At the r²SCAN level, N and Ta on each other's sites in Ta3N5 in Cmcm (charge: 0) (remark: ends as another defect, in which an exchanged atom lies far from the site that it was given) shows an energy to exchange two nearby atoms of 10.98 eV.